DFT results

| crystal | theory | nearest-neighbor Ni distance at the lowest-energy site [angstrom] | zad − z_top(clean) at the lowest-energy site [angstrom] | net atomic charge from Bader analysis at the most stable site [e] | absolute Hirshfeld spin moment of the adatom at its most stable site [Bohr magnetons] |
|---|---|---|---|---|---|
| In monomer on bare NiAl(110) | r2SCAN+rVV10 | 2.70 | 2.19 | 0.30 | 0.00 |